crystal; theory; remark; reaction energy (each species adsorbed separately) [eV]
elementary step CH₃CH₂OH* + Cl* → CH₃CH₂O* + HCl* on Ru(0001); RPBE//rev-vdW-DF2; not checked against measurements; 1.25